Calculated properties

compound & case & theory & closest approach of the molecule's C to any inhibitor H atom [Å] & Ru height of the precursor above the pristine layer's top heavy atom [Å] & Bader charge of the adsorbate [e] \\
\hline
bare TiN(100) slab & bis(ethylcyclopentadienyl)ruthenium adsorbed on a full inhibitor layer of butanoic acid (bound by nPrCOOH → C4H7O2* + ½ H2; 5.6 per nm²), supercell area of 1.78 nm² & r2SCAN+rVV10 & 2.65 & 2.9 & 0.01 \\